* Ru₄Ir in P6̄m2, No. 187, Pd_Ru (site 1 of 5), 12.5% Pd: HSE12s density of states within about 0.4 eV of the Fermi energy 0.694 states/eV per atom
* Pt₄Cu₂Al₉ in P1̄, No. 2, Mn_Cu, 1 in 4: HSE06 hybrid DFT density of states within about 0.4 eV of the Fermi energy 0.192 states/eV per atom
* La₅CoAu₂ in Pbam, No. 55: HISS density of states within about 0.4 eV of the Fermi energy 0.802 states/eV per atom
* CrB-type yttrium monosilicide in Cmcm, No. 63: r2SCAN+SOC density of states within about 0.4 eV of the Fermi energy 0.493 states/eV per atom
* SrCoSi in P4/nmm, No. 129, V_Sr⁰, 24-atom cell: HSE06 hybrid DFT density of states within about 0.4 eV of the Fermi energy 0.424 states/eV per atom
* Zr4CoPt in P4/mcc: HSE06 hybrid DFT density of states within about 0.4 eV of the Fermi energy 0.843 states/eV per atom
* Hf₆CoP₂ in P31m, No. 157, Nb_Hf (14-fold site), 1 in 18: DFT (PBEsol) density of states within about 0.4 eV of the Fermi energy 0.702 states/eV per atom
* ScRhCuSi₂ in I4̄m2, No. 119, Cu_Rh⁰, 25-atom cell: HSE06 hybrid DFT density of states within about 0.4 eV of the Fermi energy 0.395 states/eV per atom